First-principles data

ZrVS₄ (space group Pc); OFR2; density of states within about 0.4 eV of the Fermi energy 0.258 states/eV per atom; spin polarisation in the vicinity of the Fermi level 80.04 %; largest atomic spin magnetic moment 1.244 μB
In₉Ga₂Sn (space group Pmmm), neutral In monovacancy (site 6 of 6), supercell of 24 atoms; r²SCAN+SOC; density of states within about 0.4 eV of the Fermi energy 0.438 states/eV per atom